Formula; Case; Theory; Remark; Transition level above valence band of amorphous ZrO2 (+1/0) [eV]
a-ZrO2/a-Al2O3 interface with a nearby oxygen vacancy; distance to interface 2 = 3.1 Å, in a-ZrO2, Zr coordination number 2; TASK; "one site in one model; the glass itself may hold the carrier; not converged with the cell's size; the same calculation in HSE06 missed its lab check"; 4.17